Simulation summary

crystal & case & theory & remark & frequency of the a-polarised soft phonon [cm⁻¹] & wavenumber of the soft transverse optical phonon polarised along b [cm⁻¹] & soft phonon frequency for polarization along c [cm⁻¹] & Δε_soft/ε_ion along a & relative contribution of the soft mode to the lattice dielectric constant along b & soft-mode fraction of the ionic dielectric constant along c \\
\hline
rutile TiO₂ with 1 Ti replaced by Sn in a supercell of 8 formula units & coherent (110) epilayer on IrO₂, space group P1, axes referred to the ideal rutile cell, a ≤ b & DFT-PBEsol & the same calculation in r2SCAN+rVV10 missed its lab check; the cell is polar, so this may be a frozen ferroelectric's response; r2SCAN+rVV10 missed a lab check of how strain shifts anatase's soft mode; undoped rutile TiO2 comes out much too soft & 38 & 38 & 38 & 0.55 & 0.58 & 0.11 \\
TiO₂ in the rutile structure with Ti partially replaced by Ga and Ta (1 and 1, respectively, in 16 formula units) & lowest arrangement found, stress-free, space group Fmmm, the ideal rutile cell's axes a ≤ b & DFT-PBEsol & the same calculation in r2SCAN+rVV10 missed its lab check; its symmetry isn't settled; undoped rutile TiO2 comes out much too soft & -10 & -10 & 25 & 0.91 & 0.91 & 0.86 \\